Simulation summary

Formula, Symmetry, Method, Result
NbPt3S8, P-3m1, GGA-PBEsol, electronic density of states near the Fermi level (within about 0.4 eV) 0.202 states/eV per atom
La3Co2N6, #139, GGA-PBEsol, electronic density of states near the Fermi level (within about 0.4 eV) 0.776 states/eV per atom; degree of spin polarisation around EF -14.30 %; maximum atom-resolved spin moment 0.474 Bohr magnetons